DFT results

formula; symmetry; system; method; volume [Å³ per atom]
CuGaC4N4; P-43m, #215; -; PBEsol; 19.5
Cd2Mn2SSe3; P1, #1; +2.4% uniaxial deformation along [001]; PBEsol; 24.9